DFT results

* VN(001)/P4mm-KNbO3(001)/VN(001) capacitor under short-circuit boundary conditions, 16 cation planes thick, ending in NbO2 below and KO above, rock-salt VN strained to fit the film, started as one domain, polarized away from the top interface, planes counted from the interface that the polarization points away from: r²SCAN+rVV10 (remark: not checked against measurements) DOS at the Fermi level in cation layer 1 0.015 per eV per cation, DOS at the Fermi level in cation layer 2 0.35 per eV per cation, DOS at the Fermi level in cation layer 3 0.0043 per eV per cation, DOS at the Fermi level in cation layer 4 0.43 per eV per cation, DOS at the Fermi level in cation layer 5 0.0047 per eV per cation, DOS at the Fermi level in cation layer 6 0.27 per eV per cation
* a shorted capacitor of wurtzite GaN (0001) between VO2-ended SrVO3(001) electrodes, 8 cation planes thick, cubic perovskite SrVO3 strained to fit the film, abrupt single-domain model, planes counted from the interface that the polarization points away from: r²SCAN+rVV10 (remark: not checked against measurements; an electrode reconstructed) DOS at the Fermi level in cation layer 1 0.024 per eV per cation, DOS at the Fermi level in cation layer 2 0.0019 per eV per cation, DOS at the Fermi level in cation layer 3 0.00028 per eV per cation, DOS at the Fermi level in cation layer 4 8.6e-05 per eV per cation, DOS at the Fermi level in cation layer 5 0.00017 per eV per cation, DOS at the Fermi level in cation layer 6 0.00073 per eV per cation
* a shorted capacitor of wurtzite ZnO (0001) between W-ended WN(0001) electrodes, 8 cation planes thick, NiAs-type WN strained to fit the film, single domain, planes counted from the interface that the polarization points away from: r²SCAN+rVV10 (remark: not checked against measurements; an interface reacted) DOS at the Fermi level in cation layer 1 0.14 per eV per cation, DOS at the Fermi level in cation layer 2 0.0072 per eV per cation, DOS at the Fermi level in cation layer 3 0.0030 per eV per cation, DOS at the Fermi level in cation layer 4 0.0047 per eV per cation, DOS at the Fermi level in cation layer 5 0.0090 per eV per cation, DOS at the Fermi level in cation layer 6 0.015 per eV per cation
* a shorted capacitor of polar (Pca21) HfO2 (001) between Mo(110) electrodes, 8 cation planes thick, bcc Mo strained to fit the film, abrupt single-domain model, polarization counted from cubic fluorite, with 1/2 O removed for each outermost cation at its top interface, polarized toward the top interface, planes counted from the interface that the polarization points away from: r²SCAN+rVV10 (remark: not checked against measurements) DOS at the Fermi level in cation layer 1 0.11 per eV per cation, DOS at the Fermi level in cation layer 2 0.0070 per eV per cation, DOS at the Fermi level in cation layer 3 0.00040 per eV per cation, DOS at the Fermi level in cation layer 4 3.8e-05 per eV per cation, DOS at the Fermi level in cation layer 5 0.00014 per eV per cation, DOS at the Fermi level in cation layer 6 0.0022 per eV per cation
* short-circuited metal-insulator-metal stack of Pt(110), tetragonal P42/nmc HfO2(100) and Pt(110), 8 cation planes thick, clamped to the polar phase's lattice, pseudocubic indices, fourfold axis in the plane along the polar phase's long axis, fcc Pt strained to fit the film, abrupt single-domain model, planes counted from an interface, mean of both sides: r²SCAN+rVV10 (remark: not checked against measurements; the electrode is strained by up to 6.2%; the film didn't stay uniform, so its phase and any polarization are only the starting ones; an electrode reconstructed) DOS at the Fermi level in cation layer 1 0.044 per eV per cation, DOS at the Fermi level in cation layer 2 0.00295 per eV per cation, DOS at the Fermi level in cation layer 3 0.00028 per eV per cation, DOS at the Fermi level in cation layer 4 2.6e-05 per eV per cation
* shorted PbZr0.5Ti0.5O3-based FeCAP (P4mm phase, (001) orientation) with Rh(001) electrodes, 16 cation planes thick, ending in (Zr,Ti)O2 below and PbO above, ordered alloy, fcc Rh strained to fit the film, single domain, polarized toward the top interface, planes counted from the interface that the polarization points away from: r²SCAN+rVV10 (remark: not checked against measurements; the electrode is strained by up to 6.0%) DOS at the Fermi level in cation layer 1 0.068 per eV per cation, DOS at the Fermi level in cation layer 2 0.0064 per eV per cation, DOS at the Fermi level in cation layer 3 0.0018 per eV per cation, DOS at the Fermi level in cation layer 4 0.00014 per eV per cation, DOS at the Fermi level in cation layer 5 6.3e-05 per eV per cation, DOS at the Fermi level in cation layer 6 5.3e-06 per eV per cation
* a shorted capacitor of tetragonal (P4mm) PbZr0.5Ti0.5O3 (001) between Ni(001) electrodes, 17 cation planes thick, ending in (Zr,Ti)O2, ordered alloy, fcc Ni strained to fit the film, abrupt single-domain model, planes counted from the interface that the polarization points away from: r²SCAN+rVV10 (remark: not checked against measurements) DOS at the Fermi level in cation layer 1 0.029 per eV per cation, DOS at the Fermi level in cation layer 2 0.0058 per eV per cation, DOS at the Fermi level in cation layer 3 0.0014 per eV per cation, DOS at the Fermi level in cation layer 4 0.00014 per eV per cation, DOS at the Fermi level in cation layer 5 4.7e-05 per eV per cation, DOS at the Fermi level in cation layer 6 5.7e-06 per eV per cation
* shorted Hf0.5Zr0.5O2 FeCAP (Pca21 phase, (001) orientation) with CoAl(110) on both sides, 8 cation planes thick, ordered alloy, CsCl-type CoAl strained to fit the film, abrupt single-domain model, polarization counted from cubic fluorite, polarized from bottom to top, with one O vacancy in the outermost layer at the bottom interface, one per 79 Å², neutral cell, planes counted from the interface that the polarization points away from: r²SCAN+rVV10 (remark: not checked against measurements; the electrode is strained by up to 6.9%) DOS at the Fermi level in cation layer 1 0.053 per eV per cation, DOS at the Fermi level in cation layer 2 0.0027 per eV per cation, DOS at the Fermi level in cation layer 3 0.00016 per eV per cation, DOS at the Fermi level in cation layer 4 1.4e-05 per eV per cation, DOS at the Fermi level in cation layer 5 2.6e-05 per eV per cation, DOS at the Fermi level in cation layer 6 0.00037 per eV per cation
* a shorted capacitor of monoclinic (P21/c) ZrO2 (001) between Rh(110) electrodes, 8 cation planes thick, clamped to the polar phase's lattice, twofold axis a along the polar phase's long axis, fcc Rh strained to fit the film, abrupt single-domain model, planes counted from an interface, mean of both sides: r²SCAN+rVV10 (remark: not checked against measurements) DOS at the Fermi level in cation layer 1 0.0645 per eV per cation, DOS at the Fermi level in cation layer 2 0.00325 per eV per cation, DOS at the Fermi level in cation layer 3 0.00019 per eV per cation, DOS at the Fermi level in cation layer 4 9e-06 per eV per cation
* shorted metal-ferroelectric-metal structure of Pca2_1 Hf0.5Zr0.5O2(001) with Ta-terminated TaN(111) as top and bottom electrodes, 8 cation planes thick, ordered alloy, rock-salt TaN strained to fit the film, abrupt single-domain model, polarization counted from cubic fluorite, with 1/2 F added for each outermost cation at its top interface, polarized away from the top interface, planes counted from the interface that the polarization points away from: r²SCAN+rVV10 (remark: not checked against measurements; an electrode reconstructed) DOS at the Fermi level in cation layer 1 0.035 per eV per cation, DOS at the Fermi level in cation layer 2 0.0014 per eV per cation, DOS at the Fermi level in cation layer 3 0.00011 per eV per cation, DOS at the Fermi level in cation layer 4 1.3e-05 per eV per cation, DOS at the Fermi level in cation layer 5 4.4e-05 per eV per cation, DOS at the Fermi level in cation layer 6 0.00064 per eV per cation
* Ir(111)/wz-Al0.86Sc0.14N(0001)/Ir(111) heterostructure under short-circuit conditions, thickness 8 cation layers, zigzag-chain ordering of the minority cation, fcc-Ir strained to the film's in-plane lattice, single domain, abrupt interfaces, P pointing from the first layer to the last: r²SCAN+rVV10 (remark: not checked against measurements) DOS at the Fermi level in cation layer 1 0.022 per eV per cation, DOS at the Fermi level in cation layer 2 0.0018 per eV per cation, DOS at the Fermi level in cation layer 3 0.00029 per eV per cation, DOS at the Fermi level in cation layer 4 4.3e-05 per eV per cation, DOS at the Fermi level in cation layer 5 0.00011 per eV per cation, DOS at the Fermi level in cation layer 6 0.00061 per eV per cation
* a shorted capacitor of polar (Pca21) Hf0.5Zr0.5O2 (111) between Pt(111) electrodes, 6 cation planes thick, ordered alloy, fcc Pt strained to fit the film, abrupt single-domain model, polarization counted from cubic fluorite, with Al in place of all the outermost cations and 1/2 O removed for each outermost cation at its top interface, polarized toward the top interface, planes counted from the interface that the polarization points away from: r²SCAN+rVV10 (remark: not checked against measurements; an electrode reconstructed) DOS at the Fermi level in cation layer 1 0.031 per eV per cation, DOS at the Fermi level in cation layer 2 0.0022 per eV per cation, DOS at the Fermi level in cation layer 3 0.00012 per eV per cation, DOS at the Fermi level in cation layer 4 0.00020 per eV per cation, DOS at the Fermi level in cation layer 5 0.0053 per eV per cation, DOS at the Fermi level in cation layer 6 0.011 per eV per cation